compound  symmetry  system  method  remark  result
alpha-quartz SiO2  P3221  Al on Si's site next to interstitial Cu, charge 0, atom: Cu with 4 O at 1.96 to 2.45 Å, part of the defect  HSE06 ΔSCF on r2SCAN geometries  such values missed their lab check, which had only other elements  Cu 2p core-level binding energy shift relative to interstitial Cu in charge state +1 -1.45 eV
zincblende AsGa  -  N dopant on an As site next to a Cu dopant on a Ga site, charge -2, atom: Cu with 1 N at 2.10 Å and 3 As at 2.46 to 2.47 Å, part of the defect  HSE06 ΔSCF on r2SCAN geometries  such values missed their lab check, which had only other elements; one k-point can split like atoms by about 0.3 eV  Cu 2p core-level shift with respect to Cu_Ga in the -2 charge state -0.27 eV
monoclinic HfO2  P21/c  Sn on Hf's site next to interstitial Cu, charge -1, atom: Cu with 3 O at 1.95 to 2.07 Å, 1 Sn at 2.42 Å and 3 Hf at 2.71 to 2.85 Å, part of the defect  HSE06 ΔSCF on r2SCAN geometries  such values missed their lab check, which had only other elements  Cu 2p core-level shift with respect to Cu_Hf in the -3 charge state 2.40 eV